DFT results

| Formula | System | Functional | Remark | Log10 of the prefactor of the reaction from the adsorbed state in s⁻¹ (250 °C) | Log10 of the rate constant of the reaction from the adsorbed state in s⁻¹ (250 °C) |
|---|---|---|---|---|---|
| amorphous SiO₂ surface bearing 4.1 OH groups per nm² | reaction [C8H11O2Si]* + Mo(CO)6 → [C8H11O2Si]Mo(CO)5* + CO at a full inhibitor layer of trimethoxy(phenyl)silane (bound by SiPh(OMe)3 + H* → SiC8H11O2* + CH4O; 2.1 per nm²), less one molecule per cell,, 10 Pa gas pressure, 1.45 nm² cell | transition-state theory on r2SCAN+rVV10 | not checked against measurements; one patch of a glass that a learned potential made; the reference layer relaxed to a lower form; the slab has a lower form; with estimated vibrations | 12.2 | -3.4 |
| bare W(110) | reaction SiH(NMe2)3 → SiH(NMe2)2* + NMe2* (SiH(NMe2)3 = tris(dimethylamino)silane) at a full inhibitor layer of butanethiol (bound by BuSH → C4H9* + S* + ½ H2; 2.7 per nm²), 1.48 nm² cell, gas at 10 Pa | transition-state theory on r2SCAN+rVV10 | not checked against measurements; an unconfirmed saddle; the inhibitors move aside, over an unknown barrier; with estimated vibrations | 10.3 | -15.2 |